First-principles data

With r2SCAN, we obtain for HfZrPt2Cu2In2 [P-4m2] a Hf-site Vzz of 1.19 ×10²¹ V/m², an EFG asymmetry parameter η at the Hf site of 0.00, an abs(CQ) for Hf of 97.2 MHz, a highest nuclear quadrupole resonance frequency of hafnium of 20.8 MHz, a Zr-site Vzz of -0.46 ×10²¹ V/m² and an EFG asymmetry parameter η at the Zr site of 0.00.
With r2SCAN, we obtain for Mn2CoSi [I4/mmm] a Co-site Vzz of 2.29 ×10²¹ V/m², an EFG asymmetry parameter η at the Co site of 0.00, an abs(CQ) for Co of 23.3 MHz, a highest nuclear quadrupole resonance frequency of cobalt of 4.99 MHz, a Si-site Vzz of 0.44 ×10²¹ V/m² and an EFG asymmetry parameter η at the Si site of 0.00.
Calculations on SrZn2(AsO4)2 [P21/c] with r2SCAN yield a Sr-site Vzz of -4.53 ×10²¹ V/m², an EFG asymmetry parameter η at the Sr site of 0.58, an abs(CQ) for Sr of 33.4 MHz and a highest nuclear quadrupole resonance frequency of strontium of 5.42 MHz.
With r2SCAN, we obtain for Ba2ZnSi2O7 [C2/c] a Ba-site Vzz of -5.75 ×10²¹ V/m², an EFG asymmetry parameter η at the Ba site of 0.75, an abs(CQ) for Ba of 32.8 MHz, a highest nuclear quadrupole resonance frequency of barium of 17.9 MHz, a Zn-site Vzz of -3.71 ×10²¹ V/m² and an EFG asymmetry parameter η at the Zn site of 0.65.